* wurtzite GaN (space group P63mc), Al on Ga's site next to Li on Ga's site, charge -1, spin 1/2, about C1 symmetry, nucleus: Ga with 4 N at 1.93 to 1.96 Å, 1.94 Å from the atom with the most spin, the lower in isotropic coupling's size of 2 such: r2SCAN on HSE06 geometries (remark: the isotropic part lacks core polarization; in a test radical the isotropic part was over 25% off the all-electron value) gallium-69 contact hyperfine constant -91.9 MHz, b(⁶⁹Ga) (axial hf term, A∥ = a + 2b) 0.92 MHz